Formula, Space group, Case, Functional, Remark, Result
CaTiH4, R-3m, -, DFT-PBEsol, -, atomic volume 9 Å³ per atom
C₅H₄F₂OS₂, C2/c, +0.5% biaxial strain in the (100) plane, rVV10, doubtful, effective mass of electrons 2.35 m0
InZrN₂, R3̄m, -, DFT-r2SCAN, -, calculated band-gap energy 0.0 eV
fluorite-type PtSn₂, -, +0.75% biaxial strain in the (111) plane, DFT-HSE06, -, "density of states N(E) averaged over approximately E_F ± 0.2 eV 0.275 states/eV per atom; Fermi-surface average of v_F 10.52 10⁵ m/s; strain energy E_s 1.196 meV per atom; average in-plane normal stress (+ tensile, − compressive) 1.136 GPa"